Computed values

crystal; system; functional; remark; quadrupole coupling C_Q of ¹⁷O [MHz]; field-gradient asymmetry η
amorphous InGaZnO4 quenched at 270 K/ps; "O atom (bonded to 2 In and 2 Zn; to 1 In, 1 Ga and 1 Zn without the defect; 3.52 Å from the defect) at interstitial H (charge -1; as a hydroxyl; nearest metals In at 2.5 Å, In at 2.5 Å, In at 2.8 Å, Zn at 2.8 Å and In at 3.0 Å)"; r²SCAN; "such values missed their lab check; a learned potential made the glass; metals trap two of the electrons, and in HSE06 such forms are almost never as stable as charge +1; the sign means little, as η is near 1"; 1.63; 0.99